First-principles data

MACE-MPA-0 (machine-learned potential) gives Al2O2Te (space group I4/mmm) an E_f of -1.9 eV per atom.
PBE predicts that Sn2CuAuNi4 (space group R-3m) (+3% biaxial strain in the (0001) plane) has a density of states within about 0.2 eV of the Fermi energy of 0.610 states/eV per atom, a strain energy Es of 20.06 meV per atom and an average in-plane normal stress (+ tensile, − compressive) of 7.232 GPa.
HSE06+D3(BJ)-ATM gives Al2Ga3InN6 (space group P3m1) a calculated lowest direct band-gap energy E_dir of 2.297 eV.
RPBE gives TaSiC2 (space group P3m1) (P3m1 order with 38% unlike pairs) a density of states within about 0.4 eV of the Fermi energy of 0.313 states/eV per atom.
PBE predicts that sodalite-type Al6Ca4O13 (-3% biaxial strain in the (001) plane, other dimensions held) has a calculated bandgap of 4.2 eV.
PBE gives ScGaN2 (space group R-3m) (+1% biaxial strain in the (0001) plane) an average volume per atom of 11 Å³ per atom.
r²SCAN predicts that Pt2LaSi2 (space group P4/nmm) has a density of states within about 0.2 eV of the Fermi energy of 0.468 states/eV per atom.
PBE gives W3SeO12 (space group Pmmm) a density of states within about 0.4 eV of the Fermi energy of 0.173 states/eV per atom.